Simulation summary

- (100)-oriented Pt2GdSi2 surface (space group P4/nmm, tetragonal), 4.2 Å thick layer: DFT-PBEsol surface energy 1.57 J/m²
- (001)-oriented Ag2BaGeS4 surface (space group I222, orthorhombic), 4.0 Å thick layer: DFT-HSE06 calculated smallest direct gap 3.167 eV
- Ni6BSn2 (space group Fm-3m), (111) surface, 13.0 Å film: DFT-HSE06 density of states within about 0.2 eV of the Fermi level 0.435 states/eV per atom
- RbHgBr3 (space group C2/m): N12-SX calculated band gap 3.35 eV
- Y3Co (space group Pnma), (100) surface, 6.9 Å film: MS1 work function 2.49 eV
- V4CrMn (space group P4/mmm), (110) surface, 8.1 Å film: DFT-PBEsol work function 4.76 eV
- AgRuCa2O6 (space group R3, rhombohedral), neutral Ag vacancy, 40-atom supercell: Hartree-Fock (remark: doubtful: the cell isn't fully relaxed) calculated widest gap near the Fermi level 10.96 eV, calculated gap between filled and empty levels 10.96 eV
- Ba2Pd3AgIn4 (space group C222), neutral Pd vacancy (4-fold site), 30-atom cell: DFT-HSE06 density of states within about 0.4 eV of the Fermi level 0.516 states/eV per atom